Computed values

## bixbyite In2O3 in Ia-3, Mg on In's site next to a vacancy of In, charge -1, spin 1/2, on the In site with 6 O at a mean 2.18 Å and the In site with 6 O at a mean 2.19 Å, about C1 symmetry, nucleus: In with 6 O at 2.09 to 2.49 Å, 3.33 Å from the atom with the most spin
r2SCAN on HSE06 geometries results
quadrupolar coupling constant C_Q of ¹¹⁵In: 294 MHz
net unpaired spin inside the atomic Voronoi polyhedron: -0.001 electrons

## IGZO in P2/m, substitutional vanadium impurity at the Ga site, Ga and Zn ordered in rows, charge +1, spin 1/2, about Cs symmetry, nucleus: In with 6 O at 2.14 to 2.22 Å, 3.63 Å from the atom with the most spin, mean of 2 alike
HSE06 results
remark: the sign means little, as η is near 1
quadrupolar coupling constant C_Q of ¹¹⁵In: 149 MHz
quadrupole asymmetry parameter: 0.90